At the HSE03+SOC level, AgCu$_{2}$Al$_{3}$ (space group #164) shows a theoretical energy band gap of 0.00 eV. According to PBEsol, CsH$_{2}$I (space group #59) (+0.8% biaxial strain in the (001) plane) has a minimum optical phonon frequency ω$_{min}$ at the Γ point (imaginary modes negative) of -145.3 cm⁻¹, an average high-frequency dielectric constant of 2.926 and a directionally averaged long-wavelength refractive index of 1.711. According to rigid-ion Morse (force field), Zr2GeSnO8 (space group I-4) (remark: without LO-TO splitting) has a maximum zone-center phonon frequency (no LO-TO splitting) of 877 cm⁻¹. According to r²SCAN, Cs3RbLi2P2 (space group Pm) (+3% uniaxial strain along [100], other dimensions held) has a low-frequency dielectric constant of 14.5. At the r²SCAN0 level, Pb$_{7}$SnSe$_{8}$ (space group #123) (on the lattice of Pb7SnS8) (remark: doubtful: the k-mesh, or the interpolation on it, may be too coarse) shows a theoretical energy band gap of 0.70 eV. According to PET-OMAD-S (machine-learned potential), LuOs$_{2}$Si$_{2}$ (space group #139) has a θ$_{D}$ from elastic constants of 308.1 K. At the HSE06+D3 level, Hf$_{3}$Se$_{3}$S$_{2}$Te (space group #1) shows a highest Gamma-point phonon wavenumber of the calculated cell of 308.6 cm⁻¹ and an enthalpy of mixing ΔH$_{mix}$ from the R3 end members Hf$_{3}$Se$_{5}$Te and Hf$_{3}$S$_{5}$Te of 0.100 meV atom⁻¹. According to PET-OMat-S (machine-learned potential), Ta$_{3}$Ni (space group #123) has a ΔH$_{f}$ of -0.05 eV atom⁻¹. At the PBEsol level, SiGe$_{7}$O$_{16}$ (space group #1) shows a V/N of 13.0 Å³/atom. At the LDA level, ZrAl$_{2}$B$_{6}$ (space group #166) shows a V/N of 9.0 Å³/atom. According to r²SCAN, LaSc$_{5}$O$_{9}$ (space group #8) (-0.8% uniaxial strain along [010]) has an a-axis lattice constant of 13.84 Å, a unit-cell edge length b of 3.236 Å, a lattice constant c of 8.184 Å, a mass per unit volume of 4.693 g/cm³, an average distance from each atom to its closest neighbor of 2.096 Å and a min. La–1NN distance of 2.277 Å. At the r²SCAN level, RbCsZn2AsP (space group C2/m) shows a ΔH$_{f}$ of -0.56 eV atom⁻¹. According to PBEsol, RbMg$_{2}$BO$_{3}$Br$_{2}$ (space group #155) has a bulk modulus K of 31 GPa. According to PET-MAD-S 1.6 (machine-learned potential), Ta5W4 (space group P-3m1) has a minimum optical phonon frequency ω$_{min}$ at the Γ point (imaginary modes negative) of 73.49 cm⁻¹. At the LMBJ level, LiRbTe (space group #216) shows an electron band mass of 0.37 m0. According to HISS, Ti3WAl4 (space group C2/m) has a theoretical energy band gap of 0.00 eV.